Simulation summary

orthorhombic BN in Fmm2 by PET-MAD-S 1.6 (machine-learned potential) (remark: doubtful: it includes the strain energy of another functional's geometry) => ΔE relative to P63/mmc -7.13 meV/atom
hexagonal HfN in P63/mmc, initial structure: NiAs type by PBE (remark: doubtful: it includes the strain energy of another functional's geometry) => ΔE relative to P63/mmc 326.4 meV/atom
tausonite (SrTiO3) by revTPSS => ΔE relative to P63/mmc -47.36 meV/atom
rhombohedral C in R-3m, initial structure: R-3m, variant 1 by PET-OMat-S (machine-learned potential) (remark: doubtful: it includes the strain energy of another functional's geometry) => ΔE relative to P63/mmc -2.31 meV/atom